DFT results

Cr1 K1 O6 Te2 (R3) was studied in r2SCAN+U, where its maximum magnetic moment on an individual atom equals 2.44 μB, its net magnetization equals 0.00 T and its FM stabilisation energy against the most favourable competing order equals -2 meV per magnetic atom.
Hf1 N4 Ta3 (P-6m2) was studied in DFT-r2SCAN (remark: the magnetic order is undecided), where its maximum magnetic moment on an individual atom equals 0.02 μB, its net magnetization equals 0.04 T, its absolute spin polarisation at the Fermi level equals 0.00 % and its FM stabilisation energy against the most favourable competing order equals 0.0 meV per magnetic atom.